O interstitial at the Ga-core 90° Shockley partial dislocation in cubic GaAs (space group F-43m, cubic) (Burgers vector 1/6⟨112⟩, line along ⟨110⟩, glide plane (111), core structure: glide set, with the double-period reconstruction, one defect per 16.0 Å of line) was studied in r2SCAN, where its nearest-neighbor distance of O at the dislocation core, charge state +2 equals 1.85 angstrom, its Löwdin Q(O), core site, charge state +2 equals -0.71 e, its lowest-energy site to core center distance (q = +2) equals 1.5 angstrom and its excess Voronoi volume of its most stable site in the clean dislocation core, for charge state +2 equals 1.1 %.